Compound	Symmetry	System	experiment	Theory	Remark	Result
Ca3MnO4	C2/m	(010) surface, 5.0 Å film	-	PBE+U	doubtful: it includes the strain energy of another functional's geometry	surface energy 1.8 J/m2
3R-tungsten disulfide	-	-	optical gap 2.07 eV (3R)	HSE06@PBE	-	calculated band gap Eg 1.4 eV
LaYSc2O6	Pmn21	-	-	DFT (PBEsol)	-	ρ 5.444 g/cm³; mean nearest-neighbour distance 2.128 Å; a 7.956 Å; unit-cell edge length b 5.742 Å; unit-cell parameter c 5.525 Å; average distance from La to its 8 nearest neighbors 2.583 Å
WMoS2Se2	Cm	sheet, 1 layer	-	DFT-LDA	-	ionization energy 5.7 eV
PtNiAl2	P21	(100) surface, 14.2 Å film	-	r2SCAN meta-GGA	doubtful: it includes the strain energy of another functional's geometry	surface energy 1.7 J/m2
Ti3CN2	P21/m	(100) surface, 15.7 Å film	-	DFT (PBE)	-	density of electronic states g(E) within roughly 0.2 eV on either side of the Fermi level 0.419 states/eV per atom
Hf2CN	R-3m	(11-20) surface, 8.1 Å film	-	DFT (PBEsol)	-	surface energy 3.4 J/m2
Ge₃Si	P6₃mc	(101̄0) surface, H-capped slab of thickness 13.7 Å	-	HSE06 hybrid DFT	-	calculated band gap Eg 1.3 eV
InB2N3	Cm	-	-	DFT (PBE)	-	ρ 4.466 g/cm³; mean nearest-neighbour distance 1.641 Å; a 13.06 Å; unit-cell edge length b 2.692 Å; unit-cell parameter c 9.369 Å; β angle of the conventional unit cell 126.3 deg
Heusler VMn₂Al	-	-	a = 5.897 Å (L2_1 Heusler, polycrystal, 298 K, annealed, X-ray diffraction)	DFT (PBEsol)	doubtful	a 5.741 Å; ρ 6.592 g/cm³; mean nearest-neighbour distance 2.486 Å; minimum atomic pair distance r_min 2.486 Å
RuIrO4	Cmmm	neutral Ir vacancy, under -1.5% of biaxial strain in the (100) plane ({110} on the underlying tetragonal axes), 24-atom cell	-	SCAN	-	density of electronic states g(E) within roughly 0.4 eV on either side of the Fermi level 0.525 states/eV per atom
Au2Cu	P-3m1	-	-	DFT-LDA	-	ΔHf 0.0 eV atom⁻¹